SbAs (No. 44) by revTPSS (remark: doubtful: it includes the strain energy of another functional's geometry) → ΔE_mix vs. Imma Sb and Imma As -22.94 meV atom⁻¹